We ran PBE on tetragonal AsMgNa (P4/nmm) (-1.2% biaxial strain in the (001) plane) and found that its calculated band gap is 0.99 eV.

We ran PBE on tetragonal GeO₄Ti (P-42₁m) (on the lattice of SnGeO4) and found that its calculated band gap is 1.32 eV.